Simulation summary

At the sX-LDA level, HgS in P42/mnm shows a theoretical smallest direct gap of 0.332 eV. Experiment gives HgS (hexagonal, P3121) a band gap of 2.0 eV (300 K).